DFT results

Compound & Symmetry & System & Theory & Result \\
\hline
NbW$_2$MoS$_8$ & Pmm2 & neutral O$_\text{i}$ defect, relative to the pure elements, supercell of 24 atoms & PBE+D3(BJ) & defect formation enthalpy ΔH$_f$ 0.90 eV \\
Ga$_4$AsP$_3$ & P-43m & - & GGA-PBE & Hill-averaged shear modulus G$_H$ 48.43 GPa; modulus of elasticity (Hill average) 118.8 GPa; mixing energy relative to GaAs and GaP in the F-43m structure 7.357 meV per atom; Voigt-Reuss-Hill Poisson ratio ν$_{VRH}$ 0.226; Vickers hardness (empirical model) 7.314 GPa; longitudinal wave speed c$_L$ in a polycrystal 5.637 km/s \\
(11-20)-oriented InGa$_2$AsSb$_2$ surface & P3m1 & t$_{film}$ = 6.6 Å & GGA-PBE & average nearest-neighbour interatomic distance 2.622 angstrom; extent of the slab's atomic coordinates along the surface normal 5.302 angstrom; shortest interatomic distance 2.469 angstrom \\
ThSe$_3$ & P2$_1$/m & - & mBJ & electron effective mass m* 0.50 m_e \\